| Crystal | Symmetry | Case | Theory | Result |
|---|---|---|---|---|
| Ti3TeS8 | R-3m | - | HSE06 hybrid DFT | calculated layer band gap 1.18 eV |
| La4ZnIn3(001) surface | P4/mmm | terminated by In over La, In, La and In | r2SCAN meta-GGA | work function 3.92 eV |
| Cu2ZnSiTe2S2 | C2 | sulfur antisite on the tellurium site, in the growth environment that most promotes this defect | r2SCAN with HSE06 band edges | formation energy with Fermi level in mid gap 0.16 eV |
| Cs2UO4 (cesium uranate) | I4/mmm | oxygen diffusion via vacancies, ion charge: -2, path: the easiest that leads in all three directions | r2SCAN on a learned potential's paths | migration barrier in all three directions 4.43 eV |
| α-lead(II) oxide(103) surface | P4/nmm | terminated by Pb over O | r2SCAN+rVV10 | surface energy 0.40 J/m2 |
| Ba3HfSn2O9 | P-3m1 | (10-10) surface, ending in half a plane of O over BaSnO, 2 O and BaHfO | r2SCAN meta-GGA | tensile surface stress averaged over directions 0.1 N/m |
| NASICON-type NaHf2(AsO4)3 | - | nitrogen dopant on an oxygen site, Wyckoff position 36f (0.01, 0.19, 0.19) | r2SCAN with HSE06 band edges | unpaired electrons (charge +1) 2; unpaired electrons (charge 0) 1; unpaired electrons (charge -1) 0.00 |
| ZnAl10O16 | R3m | aluminum antisite on the zinc site | HSE06 hybrid DFT | transition level above valence band (+1/0) 6.33 eV; transition level below conduction band (+1/0) 0.08 eV |
| CaV1.5Rh0.5O4 | P21/c | randomly mixed alloy | r2SCAN+U | mean sizes of spin moments in atomic spheres (V) 1.49 μB |
| MnGeO4 | Cmmm | (110) surface, ending in O over Ge, from the bulk band edges | HSE06 hybrid DFT | ionization potential 9.27 eV |
| ZnBeTe2 | Pmn21 | tellurium antisite on the zinc site | r2SCAN+rVV10 with HSE06 band edges | transition level above valence band (-1/-2) 1.70 eV; transition level below conduction band (-1/-2) 0.93 eV |
| 4H-silicon carbide | P63mc | pair made of a gallium dopant on a silicon site and a nitrogen dopant on a carbon site | r2SCAN meta-GGA | binding energy (positive if they attract) (Ga_Si(-1) + N_C(+1) → Ga_Si–N_C(0)) 0.94 eV |